DFT results

Within r2SCAN+rVV10, PdTe2 (space group Pnma) is found to have a reflectance (450 nm) of 64 %, a reflectance (550 nm) of 67 %, a reflectance (633 nm) of 68 % and a reflectance (650 nm) of 68 %.
AgMgCa (space group Cmcm) was studied in DFT-r2SCAN, where its width of hyperbolic range equals 0.00 eV and its mean interband ε2 from 800 to 2500 nm equals 34.
Mo2SbSe2 (space group P21/m) was studied in DFT-r2SCAN, where its unscreened plasma energy of free electrons equals 2.48 eV, its least unscreened plasma energy over polarisations equals 1.19 eV, its lowest plasmon equals 21.05 eV, its sunlight absorbed by an opaque piece equals 57 %, its daylight through a 10 nm film equals 28 % and its width of hyperbolic range equals 0.14 eV.
Within DFT-r2SCAN, Cu5Pd4Ta (space group P-1) is found to have a resistivity times mean free path along worst axis of 21.3 ×10⁻¹⁶ Ω m².
Within DFT-r2SCAN, Ru3WV4 (space group Pmmm) is found to have a mean Bader charge (V) of 1.02 e, a mean Bader charge (W) of -0.64 e and a mean Bader charge (Ru) of -1.15 e.
Within DFT-r2SCAN, Cu2MgSr2 (space group P4/mbm) is found to have an electrons per atom (filled shells, Cu 3d) of 9.9 and a band centre from the Fermi level (filled shells, Cu 3d) of -2.92 eV.
Within DFT-r2SCAN, IrOsRbP2 (space group I-4m2) is found to have a plasma frequency of 2.89 eV, a rms Fermi velocity of 5.26 ×10⁵ m/s, a resistivity times mean free path of 33.1 ×10⁻¹⁶ Ω m², a lowest plasma frequency of 0.77 eV, a highest plasma frequency of 3.50 eV and a resistivity times mean free path along best axis of 23.0 ×10⁻¹⁶ Ω m².
Within r2SCAN+U shifted to the HSE06 gap, UCdNa2Br8 (space group P2/m) is found to have an onset of direct absorption at 1 per μm of 3.46 eV, a calculated onset above band gap of 0.45 eV, an onset of direct absorption at 10 per μm of 4.69 eV, a direct absorption at 589 nm of 0.00 per μm and an efficiency of an ideal solar cell 0.5 μm thick by direct absorption of 1.6 %.